Simulation summary

Crystal  Symmetry  Theory  Result
tetragonal intermetallic ZrRhIn5  P4/mmm, no. 123  r2SCAN  interband ε2 (0.5 eV) 25; interband ε2 (0.75 eV) 22; interband ε2 (1 eV) 21; interband ε2 (1.25 eV) 21; interband ε2 (1.5 eV) 23; interband ε2 (2 eV) 22
cubic europium iron phosphide EuFe4P12  Im-3, no. 204  r2SCAN  interband ε2 (0.5 eV) 16; interband ε2 (0.75 eV) 12; interband ε2 (1 eV) 9.7; interband ε2 (1.25 eV) 4.4; interband ε2 (1.5 eV) 3.0; interband ε2 (2 eV) 7.8
tetragonal scandium nickel boride ScNi6B4  I-42m, no. 121  r2SCAN  interband ε2 (3 eV) 13; interband ε2 (5 eV) 5.5
tetragonal Br2Cl4K2Rh  I4/mmm, no. 139  r2SCAN+rVV10  interband ε2 (3 eV) 5.6; interband ε2 (5 eV) 3.0
monoclinic intermetallic PdGa6Al  C2/m, no. 12  r2SCAN  interband ε2 (3 eV) 14; interband ε2 (5 eV) 5.5
Sc2Mg2Pd  I4/mmm  r2SCAN  interband ε2 (0.5 eV) 58; interband ε2 (0.75 eV) 40; interband ε2 (1 eV) 30; interband ε2 (1.25 eV) 27; interband ε2 (1.5 eV) 22; interband ε2 (2 eV) 14
monoclinic intermetallic Sr3Ca2Pt2  C2/m, no. 12  r2SCAN  interband ε2 (0.5 eV) 43; interband ε2 (0.75 eV) 40; interband ε2 (1 eV) 35; interband ε2 (1.25 eV) 28; interband ε2 (1.5 eV) 19; interband ε2 (2 eV) 9.3
tetragonal intermetallic IrCu3  P4/nmm, no. 129  r2SCAN  interband ε2 (0.5 eV) 78; interband ε2 (0.75 eV) 60; interband ε2 (1 eV) 56; interband ε2 (1.25 eV) 55; interband ε2 (1.5 eV) 37; interband ε2 (2 eV) 25
orthorhombic intermetallic Y2Zn3Al  Fmmm, no. 69  r2SCAN  interband ε2 (3 eV) 7.7; interband ε2 (5 eV) 8.8
orthorhombic yttrium copper sulfide Y3CuS  Pnma, no. 62  r2SCAN  interband ε2 (3 eV) 6.8; interband ε2 (5 eV) 6.2
monoclinic scandium zirconium phosphide Sc5ZrP6  C2/m, no. 12  r2SCAN  interband ε2 (3 eV) 12; interband ε2 (5 eV) 10
Sr3Au4Zn2Al2  P-3m1  r2SCAN  interband ε2 (3 eV) 8.3; interband ε2 (5 eV) 4.2
Ni5Cu2SiB2  P4/mbm  r2SCAN  interband ε2 (3 eV) 8.8; interband ε2 (5 eV) 6.4
CaAg5Sn2  Immm  r2SCAN  interband ε2 (0.5 eV) 47; interband ε2 (0.75 eV) 39; interband ε2 (1 eV) 26; interband ε2 (1.25 eV) 22; interband ε2 (1.5 eV) 19; interband ε2 (2 eV) 14
hexagonal magnesium silver phosphide MgAgP  P6_3/mmc, no. 194  r2SCAN  interband ε2 (0.5 eV) 7.4; interband ε2 (0.75 eV) 7.3; interband ε2 (1 eV) 7.9; interband ε2 (1.25 eV) 6.0; interband ε2 (1.5 eV) 7.0; interband ε2 (2 eV) 16
orthorhombic CSe3Y4  Cmmm, no. 65  r2SCAN  interband ε2 (3 eV) 3.9; interband ε2 (5 eV) 7.7